First-principles data

Calculations on Cu2Se2SiTe2Zn in Fmm2 (temperature: 300, mass of: Zn, mass: 112.4) with Boltzmann equation in r2SCAN+rVV10, with Zn's mass set to 112.4 yield a share of κ_lat due to interband phonon tunnelling at 300 K (r2SCAN, Boltzmann equation, mass substitution on one element) of 1.78 %, a four-phonon scattering fraction for heat-carrying modes at 300 K from the Boltzmann transport equation with r2SCAN and an altered atomic mass for one element of 13.3 %, a phonon mean free path at 50% cumulative lattice thermal conductivity at 300 K (BTE, r2SCAN, one element's mass changed) of 135.6 nm, a κph,a (300 K, r2SCAN BTE, modified mass for one atomic species) of 5.14 W/mK, a κl,b (300 K, BTE, r2SCAN, mass substitution on one element) of 5.83 W/mK and a lattice thermal conductivity along the c axis at 300 K (BTE, r2SCAN, one element's mass modified) of 4.95 W/mK. With Boltzmann equation in r2SCAN+rVV10, with Hg's mass set to 112.4, we obtain for ordered Hg0.2Cd0.8Te in I-4 (temperature: 300, mass of: Hg, mass: 112.4) a share of κ_lat due to interband phonon tunnelling at 300 K (r2SCAN, Boltzmann equation, mass substitution on one element) of 6.30 %, a four-phonon scattering fraction for heat-carrying modes at 300 K from the Boltzmann transport equation with r2SCAN and an altered atomic mass for one element of 36.5 %, a phonon mean free path at 50% cumulative lattice thermal conductivity at 300 K (BTE, r2SCAN, one element's mass changed) of 85.6 nm, a κph,a (300 K, r2SCAN BTE, modified mass for one atomic species) of 2.17 W/mK, a κl,b (300 K, BTE, r2SCAN, mass substitution on one element) of 2.17 W/mK and a lattice thermal conductivity along the c axis at 300 K (BTE, r2SCAN, one element's mass modified) of 1.94 W/mK. With Boltzmann equation in r2SCAN, with Be's mass set to 65.4, we obtain for Cu2BeGeTe4 in I-4 (temperature: 300, mass of: Be, mass: 65.4) a share of κ_lat due to interband phonon tunnelling at 300 K (r2SCAN, Boltzmann equation, mass substitution on one element) of 0.66 %, a four-phonon scattering fraction for heat-carrying modes at 300 K from the Boltzmann transport equation with r2SCAN and an altered atomic mass for one element of 12.2 %, a phonon mean free path at 50% cumulative lattice thermal conductivity at 300 K (BTE, r2SCAN, one element's mass changed) of 145.8 nm, a κph,a (300 K, r2SCAN BTE, modified mass for one atomic species) of 11.43 W/mK, a κl,b (300 K, BTE, r2SCAN, mass substitution on one element) of 11.43 W/mK and a lattice thermal conductivity along the c axis at 300 K (BTE, r2SCAN, one element's mass modified) of 10.71 W/mK. Calculations on alpha-silver gallium oxide (temperature: 300, mass of: Ga, mass: 39.6) with Boltzmann equation in r2SCAN, with Ga's mass set to 39.6 yield a share of κ_lat due to interband phonon tunnelling at 300 K (r2SCAN, Boltzmann equation, mass substitution on one element) of 0.74 %, a four-phonon scattering fraction for heat-carrying modes at 300 K from the Boltzmann transport equation with r2SCAN and an altered atomic mass for one element of 15.1 %, a phonon mean free path at 50% cumulative lattice thermal conductivity at 300 K (BTE, r2SCAN, one element's mass changed) of 41.4 nm, a κph,a (300 K, r2SCAN BTE, modified mass for one atomic species) of 24.83 W/mK, a κl,b (300 K, BTE, r2SCAN, mass substitution on one element) of 24.83 W/mK and a lattice thermal conductivity along the c axis at 300 K (BTE, r2SCAN, one element's mass modified) of 32.08 W/mK. With Boltzmann equation in r2SCAN+rVV10, with Zn's mass set to 200.6, we obtain for Cd2ZnSe3 in Imm2 (temperature: 300, mass of: Zn, mass: 200.6) a share of κ_lat due to interband phonon tunnelling at 300 K (r2SCAN, Boltzmann equation, mass substitution on one element) of 1.52 %, a four-phonon scattering fraction for heat-carrying modes at 300 K from the Boltzmann transport equation with r2SCAN and an altered atomic mass for one element of 33.1 %, a phonon mean free path at 50% cumulative lattice thermal conductivity at 300 K (BTE, r2SCAN, one element's mass changed) of 138.5 nm, a κph,a (300 K, r2SCAN BTE, modified mass for one atomic species) of 6.26 W/mK, a κl,b (300 K, BTE, r2SCAN, mass substitution on one element) of 5.52 W/mK and a lattice thermal conductivity along the c axis at 300 K (BTE, r2SCAN, one element's mass modified) of 5.48 W/mK. Calculations on ordered Mg0.2Cd0.8O in I-4 (temperature: 300, mass of: Mg, mass: 112.4) with Boltzmann equation in r2SCAN, with Mg's mass set to 112.4 yield a share of κ_lat due to interband phonon tunnelling at 300 K (r2SCAN, Boltzmann equation, mass substitution on one element) of 1.71 %, a four-phonon scattering fraction for heat-carrying modes at 300 K from the Boltzmann transport equation with r2SCAN and an altered atomic mass for one element of 13.4 %, a phonon mean free path at 50% cumulative lattice thermal conductivity at 300 K (BTE, r2SCAN, one element's mass changed) of 63.8 nm, a κph,a (300 K, r2SCAN BTE, modified mass for one atomic species) of 10.44 W/mK, a κl,b (300 K, BTE, r2SCAN, mass substitution on one element) of 10.44 W/mK and a lattice thermal conductivity along the c axis at 300 K (BTE, r2SCAN, one element's mass modified) of 8.78 W/mK. Calculations on spinel MgRh2O4 in Fd-3m (temperature: 300, mass of: Rh, mass: 24.3) with Boltzmann equation in r2SCAN, with Rh's mass set to 24.3 yield a share of κ_lat due to interband phonon tunnelling at 300 K (r2SCAN, Boltzmann equation, mass substitution on one element) of 1.38 %, a four-phonon scattering fraction for heat-carrying modes at 300 K from the Boltzmann transport equation with r2SCAN and an altered atomic mass for one element of 2.6 %, a phonon mean free path at 50% cumulative lattice thermal conductivity at 300 K (BTE, r2SCAN, one element's mass changed) of 128.9 nm, a κph,a (300 K, r2SCAN BTE, modified mass for one atomic species) of 54.61 W/mK, a κl,b (300 K, BTE, r2SCAN, mass substitution on one element) of 54.61 W/mK and a lattice thermal conductivity along the c axis at 300 K (BTE, r2SCAN, one element's mass modified) of 54.61 W/mK. With Boltzmann equation in r2SCAN+rVV10, with S's mass set to 79, we obtain for BaCu2GeS4 in P3121 (temperature: 300, mass of: S, mass: 79.0) a share of κ_lat due to interband phonon tunnelling at 300 K (r2SCAN, Boltzmann equation, mass substitution on one element) of 13.00 %, a four-phonon scattering fraction for heat-carrying modes at 300 K from the Boltzmann transport equation with r2SCAN and an altered atomic mass for one element of 6.0 %, a phonon mean free path at 50% cumulative lattice thermal conductivity at 300 K (BTE, r2SCAN, one element's mass changed) of 54.7 nm, a κph,a (300 K, r2SCAN BTE, modified mass for one atomic species) of 1.81 W/mK, a κl,b (300 K, BTE, r2SCAN, mass substitution on one element) of 1.81 W/mK and a lattice thermal conductivity along the c axis at 300 K (BTE, r2SCAN, one element's mass modified) of 1.77 W/mK. Calculations on Mg4SSe2Te in I-42m (temperature: 300, mass of: Mg, mass: 65.4) with Boltzmann equation in r2SCAN, with Mg's mass set to 65.4 yield a share of κ_lat due to interband phonon tunnelling at 300 K (r2SCAN, Boltzmann equation, mass substitution on one element) of 1.34 %, a four-phonon scattering fraction for heat-carrying modes at 300 K from the Boltzmann transport equation with r2SCAN and an altered atomic mass for one element of 11.1 %, a phonon mean free path at 50% cumulative lattice thermal conductivity at 300 K (BTE, r2SCAN, one element's mass changed) of 99.0 nm, a κph,a (300 K, r2SCAN BTE, modified mass for one atomic species) of 8.89 W/mK, a κl,b (300 K, BTE, r2SCAN, mass substitution on one element) of 8.89 W/mK and a lattice thermal conductivity along the c axis at 300 K (BTE, r2SCAN, one element's mass modified) of 8.66 W/mK. Calculations on C3Sc4 in I-43d (temperature: 300, grain: 50, mass of: C, mass: 3.0) with Boltzmann equation in r2SCAN, with C's mass set to 3 yield a share of κ_lat due to interband phonon tunnelling at 300 K (r2SCAN, Boltzmann equation, mass substitution on one element) of 3.79 %, a four-phonon scattering fraction for heat-carrying modes at 300 K from the Boltzmann transport equation with r2SCAN and an altered atomic mass for one element of 11.8 %, a phonon mean free path at 50% cumulative lattice thermal conductivity at 300 K (BTE, r2SCAN, one element's mass changed) of 29.4 nm, a κph,a (300 K, r2SCAN BTE, modified mass for one atomic species) of 20.91 W/mK, a κl,b (300 K, BTE, r2SCAN, mass substitution on one element) of 20.91 W/mK and a lattice thermal conductivity along the c axis at 300 K (BTE, r2SCAN, one element's mass modified) of 20.91 W/mK. With Boltzmann equation in r2SCAN, with Ge's mass set to 27, we obtain for AlGeO3 in P-31m (temperature: 300, mass of: Ge, mass: 27.0) a share of κ_lat due to interband phonon tunnelling at 300 K (r2SCAN, Boltzmann equation, mass substitution on one element) of 1.21 %, a four-phonon scattering fraction for heat-carrying modes at 300 K from the Boltzmann transport equation with r2SCAN and an altered atomic mass for one element of 2.0 %, a phonon mean free path at 50% cumulative lattice thermal conductivity at 300 K (BTE, r2SCAN, one element's mass changed) of 145.4 nm, a κph,a (300 K, r2SCAN BTE, modified mass for one atomic species) of 64.62 W/mK, a κl,b (300 K, BTE, r2SCAN, mass substitution on one element) of 64.62 W/mK and a lattice thermal conductivity along the c axis at 300 K (BTE, r2SCAN, one element's mass modified) of 35.13 W/mK. With Boltzmann equation in r2SCAN, with Ba's mass set to 20, we obtain for BaGa2SiS6 in P1 (temperature: 300, grain: 20, mass of: Ba, mass: 20.0) a share of κ_lat due to interband phonon tunnelling at 300 K (r2SCAN, Boltzmann equation, mass substitution on one element) of 7.93 %, a four-phonon scattering fraction for heat-carrying modes at 300 K from the Boltzmann transport equation with r2SCAN and an altered atomic mass for one element of 8.5 %, a phonon mean free path at 50% cumulative lattice thermal conductivity at 300 K (BTE, r2SCAN, one element's mass changed) of 15.9 nm, a κph,a (300 K, r2SCAN BTE, modified mass for one atomic species) of 1.77 W/mK, a κl,b (300 K, BTE, r2SCAN, mass substitution on one element) of 1.79 W/mK and a lattice thermal conductivity along the c axis at 300 K (BTE, r2SCAN, one element's mass modified) of 1.79 W/mK.